DFT results

[PBEsol on HSE06 geometries] w-aluminium nitride, Ni substitutional on Al (Ni_{Al}), charge +1, spin 1, about C3v symmetry, nucleus: Al with 4 N at 1.88 to 1.90 Å, 3.14 Å from the atom with the most spin, mean of 6 alike (remark: may be spin-contaminated; the isotropic part lacks core polarization): isotropic hyperfine parameter a for ²⁷Al = 3.37 MHz, ²⁷Al dipolar hyperfine coupling b (A∥ = a_iso + 2b) = 1.08 MHz